According to r2SCAN, the neutral yttrium vacancy (next to 3 S and 3 Se) in Y3SeS2 (space group P-3m1) (cell size N_atoms = 24) has an average outward displacement of the defect's nearest neighbors of 0.000 Å and a largest atomic shift in the host crystal of 0.082 Å.

According to EAM (force field), the (001) surface of TaPt (space group Pmma) (10.0 Å film) has a surface energy of 2.28 J/m^2.

According to MS2, an AcHO2(100) slab (space group P2_1) (12.7 Å thin film) (remark: doubtful: it includes the strain energy of another functional's geometry) has a surface energy of 0.53 J/m^2.

According to mBEEF, a (100)-oriented film of La2Rh2Bi (with a thickness of about 8 Å, orientation given in the ordered crystal's own axes) has a work function of 2.94 eV.